Simulation summary

Compound & Space group & System & Functional & Result & lab value \\
\hline
(011)-oriented W$_3$Al$_2$N$_6$ surface & Cmcm & - & DFT (r2SCAN) & surface energy σ 2.42 J/m² & - \\
Co$_3$Fe$_3$CrNb$_3$Ge$_2$ & P3m1 & - & DFT (r2SCAN) & shear modulus of elasticity 86 GPa; Young's modulus E 214 GPa & - \\
InFeMg$_3$N$_4$ & P$\bar{4}$2m & - & DFT (r2SCAN) & atomic volume 14.0 Å³ per atom & - \\
Be$_4$Mn$_4$Nb$_3$Sc & Pmm2 & - & DFT (r2SCAN) & formation energy -0.09 eV per atom & - \\
Al$_3$BiTe$_6$ & P$\bar{1}$ & - & r²SCAN+rVV10 & calculated min. direct gap 0.49 eV & - \\
Ca2ZrS4 & Pbam & (010) surface & r²SCAN+rVV10 & surface energy σ 0.76 J/m² & - \\
Hf$_2$Se$_3$ & Cc & - & DFT (r2SCAN) & atomic volume 22.6 Å³ per atom & - \\
Ti$_2$GeWN$_6$ & R$\bar{3}$m & - & DFT (r2SCAN) & total magnetic moment per atom 0.00 μB per atom & - \\
InRuCaGe$_2$ & C2/m & - & DFT (r2SCAN) & atomic volume 21.1 Å³ per atom & - \\
(110)-oriented BeCoW surface & Imma & - & DFT (r2SCAN) & surface energy σ 3.39 J/m² & - \\
Mn$_4$Ge & C2/m & - & DFT (r2SCAN) & ρ$_{calc}$ 6.42 g/cm3; formation energy ΔE$_{cp}$ relative to the most competing phases 143 meV/atom; energy of cohesion 3.35 eV per atom; total DOS at the Fermi energy 0.53 per eV per atom & - \\
CoPd2ZrO6 & P-1 & - & r²SCAN+U & total magnetic moment per atom 0.00 μB per atom & - \\
Mo$_3$Te$_5$ & C2/m & - & r²SCAN+rVV10 & ρ$_{calc}$ 7.47 g/cm3; formation energy ΔE$_{cp}$ relative to the most competing phases 39 meV/atom; energy of cohesion 4.08 eV per atom; total DOS at the Fermi energy 0.22 per eV per atom & - \\
HfAl$_2$Te$_5$ & C2/m & - & r²SCAN+rVV10 & atomic volume 32.6 Å³ per atom & - \\
Sn$_2$HfO$_6$ & Cmmm & - & r²SCAN+rVV10 & formation energy -2.57 eV per atom & - \\
Ti$_2$BiO$_6$ & P$\bar{1}$ & - & r²SCAN+rVV10 & ρ$_{calc}$ 6.44 g/cm3; formation energy ΔE$_{cp}$ relative to the most competing phases 41 meV/atom; energy of cohesion 5.89 eV per atom & - \\
ZnP & P4$_2$/mnm & spin-paired calculation & r²SCAN+rVV10 & formation energy -0.27 eV per atom & - \\
Li3WO4(OH) & Cc & - & DFT (r2SCAN) & atomic volume 9.4 Å³ per atom & - \\
CrTiAs & P$\bar{6}$2m & - & DFT (r2SCAN) & bulk modulus 118 GPa & - \\
Ca4ZrSi4O14·5H2O & P1 & - & r²SCAN+rVV10 & formation energy -2.44 eV per atom & - \\
CrIr2O6 & Pnnm & - & r²SCAN+rVV10 & calculated energy band gap 0.00 eV & - \\
Sn$_2$Al$_3$F$_{17}$ & R$\bar{3}$m & - & DFT (r2SCAN) & atomic volume 13.2 Å³ per atom & - \\
Ga & Cmcm & no spin & DFT (r2SCAN) & ρ$_{calc}$ 5.78 g/cm3; energy of cohesion 2.83 eV per atom; total DOS at the Fermi energy 0.157 per eV per atom & Ga (Cmce): cohesive energy 2.82 eV per atom (heat of atomization); Ga (complex, Cmce): density 5.91 g/cm³ (298 K) \\
Ge2WO5 & Immm & - & DFT (r2SCAN) & calculated energy band gap 1.85 eV & - \\